| Formula | Symmetry | System | Method | Result |
|---|---|---|---|---|
| AgLaPt | P4/nmm | lattice fixed to that of MgLaPt | PBEsol | density of states N(E) averaged over approximately EF ± 0.2 eV 0.451 states/eV per atom; unscreened plasma energy averaged over polarisation directions 4.281 eV; Drude ħω_p (ab-plane component) 4.355 eV; intraband plasma frequency ωp (E ∥ c) 4.127 eV; direction-averaged resistivity scaling figure of merit (ρ0λ) 16.91 10⁻¹⁶ Ω m²; resistivity–mean free path product in the basal plane 17.34 10⁻¹⁶ Ω m² |
| Ag2Cu3 | R-3m | - | HSE06 | density of states N(E) averaged over approximately EF ± 0.2 eV 0.210 states/eV per atom |
| Zr2CN | Pmma | - | r²SCAN | density of states N(E) averaged over approximately EF ± 0.2 eV 0.370 states/eV per atom |
| Au2Si2Y | I4/mmm | - | WC | density of states N(E) averaged over approximately EF ± 0.2 eV 0.239 states/eV per atom |
| Pt2Rh | I4/mmm | - | SCAN+rVV10 | density of states N(E) averaged over approximately EF ± 0.2 eV 1.707 states/eV per atom; average Fermi velocity 4.075 10⁵ m/s |
| PtSiTi | P6_3mc | - | HISS | density of states N(E) averaged over approximately EF ± 0.2 eV 0.242 states/eV per atom |
| AuGa2Sc3 | P4/mmm | - | PBEsol | density of states N(E) averaged over approximately EF ± 0.2 eV 0.750 states/eV per atom; polycrystalline shear modulus in the Voigt-Reuss-Hill approximation 35.38 GPa; Young's modulus E in the Hill approximation 94.21 GPa; elastic tensor component C11 113.9 GPa; elastic tensor component C12 91.65 GPa; elastic tensor component C13 77.06 GPa |
| Ga2RhRu | P4/mmm | - | PBEsol+SOC | density of states N(E) averaged over approximately EF ± 0.2 eV 0.385 states/eV per atom |
| Rh6TaW | P-6m2 | - | r²SCAN | density of states N(E) averaged over approximately EF ± 0.2 eV 0.624 states/eV per atom |
| GeSiC | P3m1 | - | PBEsol+SOC | density of states N(E) averaged over approximately EF ± 0.2 eV 0.193 states/eV per atom |
| tantalum monophosphide (TaP) | Pnma | - | r²SCAN | density of states N(E) averaged over approximately EF ± 0.2 eV 0.372 states/eV per atom |
| Ag5Pt | P-62m | - | SCAN | density of states N(E) averaged over approximately EF ± 0.2 eV 0.295 states/eV per atom |
| Cd2Si2Sr | I4/mmm | - | LDA | density of states N(E) averaged over approximately EF ± 0.2 eV 0.255 states/eV per atom |
| TaMo | Fd-3m | - | HSE03 | density of states N(E) averaged over approximately EF ± 0.2 eV 0.686 states/eV per atom; average Fermi velocity 7.086 10⁵ m/s |
| scandium monogermanide (ScGe) | Cmcm | +0.8% (001) biaxial strain | PBEsol | density of states N(E) averaged over approximately EF ± 0.2 eV 0.499 states/eV per atom; average Fermi velocity 4.500 10⁵ m/s; strain energy 1.584 meV atom⁻¹; direction-averaged in-plane stress σip (positive for tension) 1.579 GPa |
| TiNbVN3 | Cm | - | PBEsol | density of states N(E) averaged over approximately EF ± 0.2 eV 0.569 states/eV per atom; polycrystalline shear modulus in the Voigt-Reuss-Hill approximation 205.6 GPa; Young's modulus E in the Hill approximation 507.3 GPa; unscreened plasma energy averaged over polarisation directions 3.015 eV; direction-averaged resistivity scaling figure of merit (ρ0λ) 14.09 10⁻¹⁶ Ω m²; ν_VRH 0.234 |